Simulation summary

Ca2CuFeO4 (P4/mmm, tetragonal) (+3.6% (001) biaxial strain, out-of-plane dimension fixed) was studied in PBE+rVV10L, where its density of states N(E) averaged over approximately EF ± 0.2 eV equals 0.255 states/eV per atom, its spin polarization around the Fermi energy equals -41.63 %, its largest on-site spin moment equals 3.191 Bohr magnetons, its strain energy per atom equals 35.54 meV/atom and its half-trace of the in-plane stress tensor (compression negative) equals 12.43 GPa.
CaBi2Pb (P4/mmm, tetragonal) (uniaxial strain ε = +1% along [100]) was studied in DFT-LDA, where its density of states N(E) averaged over approximately EF ± 0.2 eV equals 0.581 states/eV per atom, its average Fermi velocity equals 6.848 10⁵ m/s, its strain energy per atom equals 0.058 meV/atom and its longitudinal stress in uniaxial tension (+) or compression (−) equals 0.160 GPa.
Co3Au (Pm-3m, cubic) (+4.5% strain along [111], no Poisson relaxation) was studied in optB88-vdW, where its density of states N(E) averaged over approximately EF ± 0.2 eV equals 1.094 states/eV per atom, its average Fermi velocity equals 3.189 10⁵ m/s, its spin polarization around the Fermi energy equals -74.34 % and its largest on-site spin moment equals 1.686 Bohr magnetons.
Within PBE+SOC, TiRu2Al (P4/mmm) (+3% uniaxial strain along [001]) is found to have a density of states N(E) averaged over approximately EF ± 0.2 eV of 0.602 states/eV per atom and an average Fermi velocity of 3.874 10⁵ m/s.
Nb3W4 (Cm, monoclinic) was studied in DFT (PBE) (remark: doubtful: the differences between the cells may be largely numerical noise or rounding), where its density of states N(E) averaged over approximately EF ± 0.2 eV equals 0.545 states/eV per atom.
Within r2SCAN+D4, NaCl-type LaBi is found to have a density of states N(E) averaged over approximately EF ± 0.2 eV of 0.088 states/eV per atom, a Hill-averaged shear modulus GH of 30.11 GPa, a Young's modulus (Voigt–Reuss–Hill average) of 75.64 GPa, a C11 of 126.2 GPa, a C12 of 14.40 GPa and a C44 of 19.37 GPa.
Within DFT (PBEsol), AuIn4 (C2/m, monoclinic) (+1.6% strain along [010], no Poisson relaxation) is found to have a density of states N(E) averaged over approximately EF ± 0.2 eV of 0.409 states/eV per atom, a strain energy per atom of 1.335 meV/atom and a longitudinal stress in uniaxial tension (+) or compression (−) of 0.934 GPa.
Hf2CGe (Imm2, orthorhombic) (constrained to the Hf2CSi lattice) was studied in r2SCAN meta-GGA, where its density of states N(E) averaged over approximately EF ± 0.2 eV equals 0.646 states/eV per atom and its average Fermi velocity equals 3.541 10⁵ m/s.
Au3In2 (P-3m1) (+2.4% biaxial strain in the (0001) plane, other dimensions held) was studied in DFT (PBE), where its density of states N(E) averaged over approximately EF ± 0.2 eV equals 0.309 states/eV per atom, its strain energy per atom equals 12.91 meV/atom and its half-trace of the in-plane stress tensor (compression negative) equals 3.689 GPa.
TaN (P-62m, hexagonal) was studied in r2SCAN meta-GGA, where its density of states N(E) averaged over approximately EF ± 0.2 eV equals 0.087 states/eV per atom.
CuSb2GaSe5 (P3m1, trigonal) was studied in DFT-LDA, where its density of states N(E) averaged over approximately EF ± 0.2 eV equals 0.207 states/eV per atom.
AgGaOTe (R3m) was studied in DFT (PBEsol), where its density of states N(E) averaged over approximately EF ± 0.2 eV equals 0.307 states/eV per atom.
Within revPBE, SrAl2PbO6 (P4/mmm, tetragonal) (remark: doubtful: the average over energy may be far from the value at the Fermi level itself, and can even change the other way) is found to have a density of states N(E) averaged over approximately EF ± 0.2 eV of 0.665 states/eV per atom.
Within TPSS, CaAl2Si2 (P-3m1, trigonal) is found to have a density of states N(E) averaged over approximately EF ± 0.2 eV of 0.133 states/eV per atom.
MgTaHg6 (P-6m2, hexagonal) was studied in DFT (PBE), where its density of states N(E) averaged over approximately EF ± 0.2 eV equals 0.472 states/eV per atom.
Within DFT (PBE), HfNi2Si2 (I4/mmm) is found to have a density of states N(E) averaged over approximately EF ± 0.2 eV of 0.510 states/eV per atom.
Within DFT (PBEsol), Au4Pb2P3Sb (Cm) (+1% uniaxial strain along [100]) is found to have a density of states N(E) averaged over approximately EF ± 0.2 eV of 0.346 states/eV per atom, a strain energy per atom of 0.810 meV/atom and a longitudinal stress in uniaxial tension (+) or compression (−) of 1.214 GPa.
orthorhombic Cu2GeSe3 (Imm2) (-0.5% biaxial strain in the (001) plane) was studied in DFT (PBE), where its density of states N(E) averaged over approximately EF ± 0.2 eV equals 0.172 states/eV per atom, its strain energy per atom equals 0.256 meV/atom and its half-trace of the in-plane stress tensor (compression negative) equals -0.351 GPa.
Within DFT (PBEsol), 3C-BaRuO3 is found to have a density of states N(E) averaged over approximately EF ± 0.2 eV of 0.710 states/eV per atom, a spin polarization around the Fermi energy of 3.43 % and a largest on-site spin moment of 0.588 Bohr magnetons.
InAl5 (C2/m, monoclinic) (uniaxial strain ε = +3% along [001]) was studied in DFT (PBEsol), where its density of states N(E) averaged over approximately EF ± 0.2 eV equals 0.417 states/eV per atom, its strain energy per atom equals 0.691 meV/atom and its longitudinal stress in uniaxial tension (+) or compression (−) equals 0.847 GPa.
Within PBEsol+SOC, Sn3Ge3Si4 (Imm2, orthorhombic) (uniaxial strain ε = +1.5% along [010]) is found to have a density of states N(E) averaged over approximately EF ± 0.2 eV of 0.106 states/eV per atom, a strain energy per atom of 1.515 meV/atom and a longitudinal stress in uniaxial tension (+) or compression (−) of 1.187 GPa.
δ-HfN ((001) plane strained biaxially by -0.8%) was studied in revPBE, where its density of states N(E) averaged over approximately EF ± 0.2 eV equals 0.313 states/eV per atom, its average Fermi velocity equals 10.59 10⁵ m/s, its strain energy per atom equals 2.914 meV/atom and its half-trace of the in-plane stress tensor (compression negative) equals -5.072 GPa.
Ga-I (uniaxial strain ε = -1% along [010]) was studied in PW91, where its density of states N(E) averaged over approximately EF ± 0.2 eV equals 0.226 states/eV per atom and its average Fermi velocity equals 7.737 10⁵ m/s.
Within PBEsol+SOC, Ta2Ag (P-3m1) (on the lattice of Mo2Ag) is found to have a density of states N(E) averaged over approximately EF ± 0.2 eV of 0.987 states/eV per atom and an average Fermi velocity of 3.585 10⁵ m/s.